First-principles data

* benzene adsorbed on amorphous SiO2 with 4.1 F per nm², non-dissociative adsorption, θ = 0.69 nm⁻²: rev-vdW-DF2//r2SCAN+rVV10 (remark: not checked against measurements; one small patch, and a learned potential made the glass; the surface is metastable, as it has a lower form) E_ads (negative for stable adsorption) -0.45 eV